First-principles data

- the gas-phase reaction Hf(NHMe)4 → HfH(NHMe)3 + HN=CH2: transition-state theory on ωB97M(2)//PBE0-D3(BJ) (remark: not checked against measurements; the saddle lies below the separated products) log10 of the high-pressure rate constant in s⁻¹ (200 °C) -6.8, log10 of the high-pressure rate constant in s⁻¹ (300 °C) -3.4, log10 of the high-pressure rate constant in s⁻¹ (400 °C) -1.0